Computed values

DFT (PBEsol) run on Σ75 (7-51)[11-2] symmetric tilt grain boundary in rock-salt MgO (remark: from thin grains and few k-points, so it can be tenths of an eV off; the two grains' band edges are offset, which narrows the gap) finished: highest occupied level relative to the bulk valence band maximum = 0.30 eV, lowest empty level relative to the bulk conduction band minimum = -0.76 eV